DFT results

Calculations on the (211) surface of Mg2Cu3Be (P4332) with DFT (r2SCAN) yield a surface formation energy of 1.58 J m-2.

With DFT (r2SCAN), we obtain for a Re3B4(10-10) slab (P63/mmc) a surface formation energy of 2.99 J m-2.

With DFT (r2SCAN), we obtain for a MnIr3Ga2(100) slab (Immm) a surface formation energy of 1.89 J m-2.

With r2SCAN+rVV10, we obtain for a Ba2CaB2N4(10-11) slab (R-3m) (remark: may be polar) a surface formation energy of 1.47 J m-2.

Calculations on an α′-tetraphosphorus triselenide(112) slab with r2SCAN+rVV10 yield a surface formation energy of 0.15 J m-2.

With r2SCAN+rVV10, we obtain for a Li3Ga3SiTe4Se4(10-1) slab (P2) a surface formation energy of 0.51 J m-2.

With DFT (r2SCAN), we obtain for a ScTaFe2(221) slab (Fm-3m) a surface formation energy of 2.24 J m-2.

Calculations on a La2InGe2(301) slab (P4/mbm) with r2SCAN+rVV10 yield a surface formation energy of 1.06 J m-2.

Calculations on the (001) surface of Cs2BaSiO4 (C2/m) with DFT (r2SCAN) yield a surface formation energy of 0.47 J m-2.

With DFT (r2SCAN), we obtain for a CaPrGe3(010) slab (Cmcm) a surface formation energy of 0.51 J m-2.

Calculations on a Zr6CN3(02-21) slab (R3) with DFT (r2SCAN) yield a surface formation energy of 2.25 J m-2.

Calculations on a MgHfS2(0001) slab (P63/mmc) with DFT (r2SCAN) yield a surface formation energy of 1.14 J m-2.

With DFT (r2SCAN), we obtain for the (010) surface of Sr2YNbO6 (P21/c) a surface formation energy of 1.20 J m-2.

Calculations on a Re2Ga3(110) slab (I4/mmm) with r2SCAN+rVV10 yield a surface formation energy of 1.66 J m-2.

Calculations on a Na14Li(101) slab (I4/m) with DFT (r2SCAN) yield a surface formation energy of 0.27 J m-2.

With DFT (r2SCAN), we obtain for an AcTaO4(110) slab (P21/c) a surface formation energy of 0.58 J m-2.

Calculations on an Ir2SnTe(10-11) slab (P-6m2) with DFT (r2SCAN) yield a surface formation energy of 0.94 J m-2.

Calculations on a CuAl3(001) slab (P4/mmm) with DFT (r2SCAN) yield a surface formation energy of 1.24 J m-2.

With DFT (r2SCAN), we obtain for a Ni5CuGe3(11-22) slab (P63/mcm) (non-spin-polarized) a surface formation energy of 1.40 J m-2.

With r2SCAN+rVV10, we obtain for a PtRuP8F24(100) slab (C2) (remark: perhaps lowered by a distortion) a surface formation energy of 0.10 J m-2.

Calculations on a MnNi2Pt3(001) slab (P4/mmm) with DFT (r2SCAN) yield a surface formation energy of 2.25 J m-2.

With DFT (r2SCAN), we obtain for a Ga2(NH2)F5(20-1) slab (C2) (remark: may be polar) a surface formation energy of 1.23 J m-2.

With DFT (r2SCAN), we obtain for a Ba3InAs3(001) slab (Pnma) a surface formation energy of 0.39 J m-2.

Calculations on the (20-25) surface of Zr2IrAl3 (R-3m) with DFT (r2SCAN) yield a surface formation energy of 2.15 J m-2.

With r2SCAN+U, we obtain for a barium nickel tantalate(11-21) slab (P-3m1) a surface formation energy of 1.16 J m-2.

Calculations on a TaMnSi(210) slab (Pnma) with DFT (r2SCAN) yield a surface formation energy of 2.30 J m-2.

With DFT (r2SCAN), we obtain for a Ca3CuAu6Ge4(121) slab (Imm2) a surface formation energy of 0.91 J m-2.

With DFT (r2SCAN), we obtain for a Sc15Ru8Pt8Si(211) slab (F-43m) a surface formation energy of 2.01 J m-2.

Calculations on the (100) surface of Be3TeSe2 (I-4m2) with r2SCAN+rVV10 yield a surface formation energy of 0.61 J m-2.

With DFT (r2SCAN), we obtain for a Ni4Si(110) slab (I4/m) (non-spin-polarized) a surface formation energy of 2.44 J m-2.

With DFT (r2SCAN), we obtain for the (30-1) surface of Ti4Os5Ge (P21/m) a surface formation energy of 2.91 J m-2.

Calculations on a WCS(10-13) slab (P63mc) with DFT (r2SCAN) (remark: may be polar) yield a surface formation energy of 1.86 J m-2.